First-principles data

Y₄PTe₂Se [P2/m, monoclinic]
functional: r2SCAN+rVV10
enthalpy of formation: -1.83 eV atom⁻¹

RbLi2PbF5 [P4/mmm]
functional: r²SCAN
enthalpy of formation: -2.89 eV atom⁻¹

Fe3Ga [Immm]
functional: r²SCAN
enthalpy of formation: -0.10 eV atom⁻¹

MgRhBi [F-43m, cubic]
functional: r²SCAN
enthalpy of formation: -0.34 eV atom⁻¹